Computed values

Cu₂ZnTiS₂Se₂ [Fmm2] was studied in DFT-r2SCAN, where its CBM effective mass equals 1.17 mₑ.

Within DFT-r2SCAN, Sb₂Ge₂O₇ [C2/m] (P = 12 GPa) is found to have a lowest optical-branch frequency at the BZ center (negative for an imaginary mode) of -99.80 cm^-1, an average electronic part of the relative permittivity of 5.058 and a static refractive index n(0) averaged over directions of 2.249.

AlB₅P₅As [Pm] (+2% uniaxial deformation along [010]) was studied in GFN1-xTB (tight binding), where its elastic strain energy equals 3.911 meV atom⁻¹ and its tension-positive uniaxial stress equals 4.544 GPa.

Within DFT-HSE06, Ba2SiS4 [Ama2] is found to have a calculated lowest direct band-gap energy E_dir of 4.332 eV.

Within DFT-PBEsol, Y₃GaN [Pm3̄m] (-0.8% uniaxial deformation along [001]) is found to have a mean atomic volume of 20.6 Å³ per atom.

Within r²SCAN+SOC, CaRhZn [Imma] is found to have a calculated E_gap of 0.00 eV.

ScInN₂ [I4₁/amd] (P = 7.5 GPa) was studied in DFT-PBEsol (remark: without LO-TO splitting), where its highest optical phonon frequency at Γ equals 532 cm^-1.

Ta₂Co₃Al [Cmmm] was studied in PET-OMat-S (machine-learned potential), where its lowest optical-branch frequency at the BZ center (negative for an imaginary mode) equals 56.95 cm^-1.

Hf₄ZrTiSn₂ [I4/mmm] was studied in PET-OMat-S (machine-learned potential), where its stiffness matrix element C44 equals 63.15 GPa, its highest zone-center phonon frequency of the computed cell equals 180.8 cm^-1, its enthalpy of mixing ΔH_mix from the I4/mmm end members Zr₅TiSn₂ and Hf₅TiSn₂ equals 4.027 meV atom⁻¹, its Poisson's ratio (Voigt–Reuss–Hill average) equals 0.362, its polycrystalline longitudinal sound velocity equals 3.700 km s⁻¹ and its shear sound speed (polycrystalline) equals 1.718 km s⁻¹.

Within DFT-PBEsol, ZnAlBSe₄ [I4̄] is found to have a formation energy from the elements of -0.51 eV/atom.

Within DFT-PBEsol, Cd2SnGeP4 [I-4] is found to have a mean atomic volume of 23.6 Å³ per atom.

Within MACE-MPA-0 (machine-learned potential), D022 VAl₃ [I4/mmm] (+1.6% uniaxial deformation along [100]) is found to have an elastic strain energy of 0.985 meV atom⁻¹ and a tension-positive uniaxial stress of 1.419 GPa.

Ca₂Zr₂PbGeO₁₀ [P1] was studied in AM05 (remark: doubtful: it includes the strain energy of another functional's geometry), where its enthalpy of mixing ΔH_mix from the P1̄ end members CaZrGeO₅ and CaZrPbO₅ equals 17.46 meV atom⁻¹.

Ta2TiMoSi4 [Pmm2] was studied in PET-OMAD-S (machine-learned potential), where its formation energy from the elements equals -0.40 eV/atom.

R-Nb₂O₅ (-2% uniaxial deformation along [001]) was studied in PET-OMat-S (machine-learned potential) (remark: without LO-TO splitting), where its highest optical phonon frequency at Γ equals 785 cm^-1. Experimentally, unstrained Nb2O5 (N, C2/m) has a highest zone-centre phonon of 995 cm⁻¹ (298 K).

Within DFT-HSE06, Cs₂SrH₄ [I4/mmm] is found to have a cell parameter a of 4.833 Å, a lattice parameter c of 15.81 Å, a density ρ of 3.215 g cm⁻³ and a mean nearest-neighbor separation of 2.625 Å.

Within DFT-HSE06, ZnCd3Zr4Bi4 [I4mm] is found to have a formation energy from the elements of -0.33 eV/atom.

Within DFT-r2SCAN, HfTaNb [I4mm] is found to have a formation energy from the elements of 0.07 eV/atom.

Y₂CrN [R3̄m] (-1.5% (0001) biaxial strain) was studied in DFT-PBEsol, where its lowest optical-branch frequency at the BZ center (negative for an imaginary mode) equals 94.26 cm^-1.

Within DFT-r2SCAN, Ba₂FeLi [R3m] (remark: not the ground state) is found to have a mean atomic volume of 41.2 Å³ per atom.

Within rVV10, SnSiSSe₃ [P3m1] (in the unit cell of SnGeSSe₃) is found to have a calculated lowest direct band-gap energy E_dir of 0.429 eV.

Within OFR2, SrAuGa₃ [I4mm] is found to have an electronic density of states near the Fermi level (within about 0.2 eV) of 0.338 states/eV per atom.

Al₂S₃ [I4₁md] was studied in DFT-PBEsol, where its lowest optical-branch frequency at the BZ center (negative for an imaginary mode) equals 83.99 cm^-1, its lattice thermal conductivity (κ_xx + κ_yy + κ_zz)/3 at 300 K equals 5.322 W/(m K), its lattice thermal conductivity κ_⊥ (normal to c) at 300 K equals 5.523 W/(m K), its lattice thermal conductivity in the c direction at 300 K equals 4.918 W/(m K) and its κ_l,avg (300 K, no isotope scattering) equals 5.342 W/(m K).

Within DFT-r2SCAN, Sc₂CuSi₂ [P4/mbm] (in the unit cell of Sc₂AgSi₂) is found to have a mean nearest-neighbor separation of 2.583 Å and a ⟨d⟩ from the Cu site to its 4 NNs of 2.623 Å.